Calculated properties

PW91 run on FeB-type hafnium monosilicide, (100) slab, 6.9 Å thick (remark: doubtful: it includes the strain energy of another functional's geometry) finished: surface energy = 2.35 J/m²
DFT (PBE) run on NiCdSb4 in P21/c, (001) surface, 6.6 Å film finished: surface energy = 0.25 J/m²
DFT (PBE) run on fluorite-type cobalt disilicide in #225, (111) slab, 12.3 Å thick (remark: doubtful: it includes the strain energy of another functional's geometry) finished: surface energy = 1.52 J/m²
PW91 run on InGa2P2As in #44, (010) slab, 8.0 Å thick finished: surface energy = 0.62 J/m²
PET-OMAD-S (machine-learned potential) run on orthorhombic platinum silicide, (100) slab, 8.5 Å thick finished: surface energy = 1.65 J/m²
BLYP run on WRh3 in P63/mmc, (0001) surface, 6.5 Å film (remark: doubtful: it includes the strain energy of another functional's geometry) finished: surface energy = 1.70 J/m²
r²SCAN+D3(BJ) run on wurtzite MgTe in P63mc, (10-10) surface, 8.0 Å film (remark: doubtful: it includes the strain energy of another functional's geometry) finished: surface energy = 0.43 J/m²
MACE-MPA-0 (machine-learned potential) run on β-NbNO, (001) slab, 5.1 Å thick finished: surface energy = 1.07 J/m²